Calculated properties

Crystal, Space group, Method, Wavelength (dip in reflectance) [nm], Reflectance (dip in reflectance) [%]
Rh2Ga3, "P-3m1, trigonal", r2SCAN meta-GGA, 690, 46